Calculated properties

At the r2SCAN+rVV10 level, the reaction Hf(NMe2)4 → C8H23HfN4* + H* (by C-H scission; Hf(NMe2)4 = tetrakis(dimethylamido)hafnium) at a full inhibitor layer of acetylacetone (enol) (bound by Hacac → C5H7O2* + ½ H2; 2.7 per nm²) on bare W(110) (1.48 nm² cell) (remark: an unconfirmed saddle) shows a q_B(reacting W, TS) from Bader charge analysis of 0.18 e, a q_B(reacting C, TS) from Bader charge analysis of 0.50 e and a q_B(reacting H, TS) from Bader charge analysis of -0.31 e.